First-principles data

Within TASK on r2SCAN geometries, InGaZnO₄ (R3m) doped with tin to 7.7×10²⁰ atoms/cm³ (6.25% of the indium sites) (crystal with Ga and Zn in separate layers, periodic array of neutral dopants, at the undoped r2SCAN lattice, no spin-orbit coupling) (remark: the same calculation in HSE06 missed its lab check) is found to have a cc component of the optical mass tensor for undoped host bands rigidly filled to the same electron density of 0.414 mₑ and a m_opt,⊥c (undoped host, RBA, matched electron concentration) of 0.396 mₑ. the transition state in the aqueous oxidation of the Ge-H bond of Ge(GeH3)2(OH)-H (a cluster model of germanium) by HO2⁻ (3 further explicit waters, etchant at 1 mol/L, one-step oxidation; at this point: Ge-O forms, H-O forms, Ge-H breaks, O-O breaks and 2 H transfers) was studied in ωB97M-V/SMD//B3LYP-D4 (remark: probably too high, as this functional overestimates saddles with a long O-O bond), where its Wiberg index of the scissile Ge–H bond to the leaving group equals 0.59, its IAO net charge q(Ge) of the central atom equals 0.57 e, its IAO charge q(H) of the leaving atom equals 0.06 e and its Ge-O WBO (bond being formed) equals 0.16.